crystal & symmetry & theory & result \\
\hline
potassium lutetium selenide (KLuSe₂) & R3̄m & r2SCAN & density 5.53 g/cm³; formation energy with respect to competing phases -168 meV/atom; energy of cohesion 4.54 eV atom⁻¹ \\
Tl2GeO3 & Cmc21 & r2SCAN & density 7.80 g/cm³; formation energy with respect to competing phases 22 meV/atom; energy of cohesion 4.08 eV atom⁻¹ \\
K₂PbO₃ (potassium metaplumbate) & Cmc2₁ & r2SCAN & density 4.98 g/cm³; formation energy with respect to competing phases 29 meV/atom; energy of cohesion 3.55 eV atom⁻¹ \\
AgHg2InSe4 & Cm & r²SCAN+rVV10 & density 6.93 g/cm³; formation energy with respect to competing phases 29 meV/atom; energy of cohesion 2.61 eV atom⁻¹; density of states at the Fermi level 0.01 per eV per atom \\